DFT results

According to r2SCAN, trigonal Al5InN6 in P31m has a theoretical band gap of 3.43 eV.
At the LDA level, orthorhombic SnPtS4(110) in Imma (10.2 Å thick film) shows an electron affinity of 5.47 eV.